compound & space group & case & method & remark & largest host-atom relaxation distance [Å] \\
\hline
triclinic ordered In0.75Ga0.25As0.75Sb0.25 & P1 & neutral native arsenic interstitial, supercell of 32 atoms & r²SCAN & - & 1.281 \\
VHf3TaS10 & P3m1 & neutral Hf interstitial, 45-atom cell & r²SCAN+D3(BJ) & - & 0.217 \\
trigonal sodium tin gallium fluoride NaSnGaF6 & P312 & neutral native fluorine interstitial, supercell of 27 atoms & HSE06 & - & 1.951 \\
cubic lithium thallium iron fluoride LiTl2FeF6 & Fm-3m & neutral native fluorine interstitial, supercell of 30 atoms & HSE06 & - & 0.777 \\
Sc4AgZn5 & P4/mmm & neutral H interstitial, 40-atom cell & r²SCAN & - & 0.224 \\
hexagonal HfZrCSb & P63mc & neutral native carbon interstitial, supercell of 32 atoms & r²SCAN & - & 0.639 \\
TiSn3S8 & P3m1 & neutral S-on-Sn antisite (site 3 of 3), 48-atom cell & r²SCAN+D3(BJ) & doubtful: the cells may differ in a second way, such as a distortion that only some of them made, so their differences needn't come from the stated change & 0.189 \\
monoclinic magnesium mercury telluride MgHg6Te7 & Cm & neutral native mercury interstitial, supercell of 42 atoms & r²SCAN & - & 0.803 \\
tetragonal intermetallic MgIn12Sn3 & P4/mmm & neutral indium vacancy (site 1 of 5), supercell of 32 atoms & r²SCAN & - & 0.289 \\
triclinic RbAuI4O12 & P1 & neutral native gold interstitial, supercell of 36 atoms & HSE06 & - & 0.468 \\
tetragonal calcium palladium ruthenium germanide CaPdRuGe2 & I-4m2 & neutral native germanium interstitial, supercell of 25 atoms & r²SCAN & - & 0.561 \\
hexagonal NaAlPH & P63mc & neutral copper interstitial defect, supercell of 72 atoms & r²SCAN & - & 0.356 \\
monoclinic MgV2P2O10 & C2/m & neutral oxygen vacancy (site 1 of 4), supercell of 30 atoms & PBEsol & - & 0.424 \\
trigonal cesium lithium chromium iodide Cs2LiCrI6 & P-3m1 & neutral oxygen interstitial defect, supercell of 30 atoms & r²SCAN & - & 0.074 \\
ScAuSi & P-6m2 & neutral O interstitial, 24-atom cell & r²SCAN & doubtful: the cell, or its vacuum, may be too small for this result & 0.738 \\
hexagonal intermetallic CuZn15 & P-6m2 & neutral oxygen interstitial defect, supercell of 48 atoms & r²SCAN & - & 0.418 \\
trigonal tantalum tungsten molybdenum phosphide Ta2W2Mo3P7 & P3m1 & neutral native tantalum interstitial, supercell of 56 atoms & r²SCAN & - & 1.679 \\
AsP3 & R3 & neutral H interstitial, 36-atom cell & r²SCAN & - & 0.459 \\
triclinic intermetallic Y3Au7Ga4 & P-1 & neutral gold vacancy (next to 6 Au, 2 Ga and 4 Y), supercell of 28 atoms & r²SCAN & - & 2.308 \\
trigonal lithium ruthenium fluoride LiRuF6 & P312 & neutral xenon interstitial defect, supercell of 24 atoms & r²SCAN & - & 2.710 \\
monoclinic cadmium mercury zinc telluride Cd3Hg2ZnTe6 & Pm & neutral native tellurium interstitial, supercell of 24 atoms & r²SCAN & doubtful: the cell, or its vacuum, may be too small for this result & 1.527 \\
Ga4NP2Sb & P3m1 & neutral Ga vacancy (next to 3 P), 32-atom cell & r²SCAN & - & 2.145 \\
tetragonal intermetallic IrAl5 & I4/mcm & neutral hydrogen interstitial defect, supercell of 24 atoms & r²SCAN & - & 0.185 \\
tetragonal silver mercury indium sulfide AgHg2InS4 & I-42m & neutral oxygen interstitial defect, supercell of 32 atoms & r²SCAN & - & 0.600 \\